An O atom (neighbours Ga at 1.80 Å (which has 4 O), In at 2.11 Å (5 O), In at 2.13 Å (5 O)) in amorphous InGaZnO4 of low density (4.75 g/cm³) (defect-free, quenched sample 1, 1 eV broadening, energy scale calibrated to ZnO's measured peak) was studied in r2SCAN with a full core hole (remark: not checked against measurements; a learned potential made the glass), where its O K-edge XAS peak cross-section (1st of 2 peaks) equals 1.03 Mb and its σ_peak (O K-edge, 2nd of 2 peaks) equals 0.88 Mb.

An O atom (neighbours In at 2.07 Å (which has 5 O), In at 2.12 Å (5 O), In at 2.16 Å (5 O); 2.6 Å from the defect) at an O vacancy (charge +2; the missing O was bonded to 3 In and 1 Zn; nearest metals Zn at 2.3 Å, In at 2.3 Å, In at 2.4 Å, In at 2.7 Å and Zn at 3.1 Å) in amorphous indium gallium zinc oxide with an atomic ratio of In:Ga:Zn = 10:1:1 (smeared by 1 eV, energy axis anchored to the peak position measured for ZnO) was studied in r2SCAN with a full core hole (remark: not checked against measurements; a learned potential made the glass), where its O K-edge XAS peak cross-section (1st of 2 peaks) equals 1.15 Mb and its σ_peak (O K-edge, 2nd of 2 peaks) equals 0.66 Mb.